[rev-vdW-DF2] (101)-oriented alpha-cristobalite SiO₂ with 4.9 Q3 Si-OH surface sites per nm², band of the Si-O stretch of OH bonded to Si (mixed with the motion of the slab's own bonds; bend of OH bonded to Si; 2 modes per cell) at the reacting site before the step O-SiMe3* + InMe3 → O-InMe2* + SiMe4 (earlier: SiMe3(NMe2) binds at O-H and loses NMe2 as HNMe2), 1.6 nm² per periodic cell (remark: not checked against measurements): infrared intensity (per cell, field normal to the surface) = 2.6 km/mol